Calculated properties

| Formula | Functional | Remark | Result |
|---|---|---|---|
| V2O5(001) on a GeSb2Te4(0001) substrate | r2SCAN+rVV10 with HSE06 band edges | this method missed its lab check | conduction band offset of V2O5 with respect to GeSb2Te4 -0.01 eV |
| Y3Al5O12(110) on a ZnSb(010) substrate | r2SCAN+rVV10 with HSE06 band edges | this method missed its lab check | conduction band offset of Y3Al5O12 with respect to ZnSb 2.14 eV |
| PtAs2(100) on a KNbO3(010) substrate | r2SCAN+rVV10 with HSE06 band edges | this method missed its lab check | conduction band offset of PtAs2 with respect to KNbO3 0.20 eV |
| SrSi6N8(100) on a PbS(100) substrate | r2SCAN+rVV10 with HSE06 band edges | this method missed its lab check | conduction band offset of SrSi6N8 with respect to PbS 2.11 eV |
| Si(110) on a Bi2In4S9(100) substrate | r2SCAN+rVV10 with HSE06 band edges | this method missed its lab check | conduction band offset of Si with respect to Bi2In4S9 0.94 eV |
| P63/mmc WS2(0001) on R-3m TlBiS2(0001) | r2SCAN+rVV10 with HSE06 band edges | this method missed its lab check | conduction band offset of WS2 with respect to TlBiS2 0.27 eV |
| I4/mmm Bi2O2Te(112) on P63/mmc InGaO3(0001) | r2SCAN+rVV10 with HSE06 band edges | this method missed its lab check | conduction band offset of Bi2O2Te with respect to InGaO3 0.41 eV |
| InP(110) on a Bi2O2Se(103) substrate | r2SCAN+rVV10 with HSE06 band edges | - | conduction band offset of InP with respect to Bi2O2Se 0.70 eV |